Calculated properties

We ran LDA on a sheet of Hf2SnS4Se2 (Cm) (2 layers) and found that its m$_h$* (harmonic average over directions) is 0.337 m0.
When a (110)-oriented Mo$_3$Ti surface (Fm$\bar{3}$m) (4.4 Å film) is calculated with LDA (remark: doubtful), the DOS within ~0.2 eV of E$_F$ is 1.120 states/eV per atom.